Calculated properties

When ZrMoHfTaC2N2 (C2/m) is calculated with r2SCAN, the volume is 11.4 Å³/atom.